Calculated properties

[PBE0@PBE] As2Se3, neutral Se vacancy (site 1 of 3) in a sheet, 30-atom cell (remark: doubtful): E_vac − E_CBM = 3.8 eV
[DFT-LDA] TiMoN2 (P-3m1): density of states within about 0.4 eV of the Fermi energy = 0.342 states/eV per atom
[DFT-LDA] CsScMoWO8 (P3m1): conduction-band effective mass = 1.22 m0
[HSE06+D3(BJ)] In5GaAs2P4 (P1) (remark: doubtful: it includes the strain energy of another functional's geometry): mixing energy relative to Ga3AsP2 and In3AsP2 in the Cmc21 structure = 6.391 meV atom⁻¹
[r2SCAN meta-GGA] SnSi3 (R-3m), neutral Sn interstitial, 32-atom cell: density of states within about 0.4 eV of the Fermi energy = 0.132 states/eV per atom
[DFT-LDA] SnHfO3 (R-3), 2D form, 2 layers: E_vac − E_CBM = 2.7 eV
[PBEsol+U] Ti3SnO8 (R-3) (remark: doubtful: it includes the strain energy of another functional's geometry): mixing energy relative to SnO2 and TiO2 in the Pa-3 structure = 3.695 meV atom⁻¹
[DFT (PBEsol)] HfTi3O8 (P-4m2), neutral vacancy on the hafnium sublattice, 48-atom cell: M_tot per cell = 3.927 μ_B, maximum local spin moment = 0.626 μ_B
[r2SCAN meta-GGA] VCoSi (Pnma), (010) surface, 5.3 Å film: work function φ = 4.7 eV
[DFT (PBEsol)] GaP (gallium(III) phosphide), (1 1 0) facet, 3.8 Å film: specific surface energy = 0.7 J m-2; vs lab value: surface energy 1.9 J/m² (zinc-blende, (110) face)
[r2SCAN+D3(BJ)] Mo2SSe3 (P3m1), neutral vacancy on the molybdenum sublattice (next to 6 Se), 24-atom cell: average displacement of first-nearest-neighbor atoms away from the defect site = -0.055 Å, maximum host-atom displacement = 0.062 Å
[HSE06 hybrid DFT] MgSbSe3 (R-3), 2D form, 1 layer: E_vac − E_CBM = 4.6 eV
[PET-OMAD-S (machine-learned potential)] (11-20) ZnSiSb2 surface (R3m), 4.3 Å film: specific surface energy = 0.5 J m-2
[PBE+D3(BJ)] (0 0 1) rocksalt silver(I) bromide surface (Fm-3m), 14.6 Å film: E_vac − E_CBM = 4.5 eV; vs lab value: AgBr (Fm-3m): electron affinity 3.5 eV (p-type)
[DFT (PBE)] Mg2Ir5NiB2 (P4/mbm) (remark: doubtful: it includes the strain energy of another functional's geometry): formation energy from the elements = -0.3 eV per atom
[SCAN] Sn3S2Te3Se, 2D form (remark: doubtful: it includes the strain energy of another functional's geometry): formation energy from the elements = -0.2 eV per atom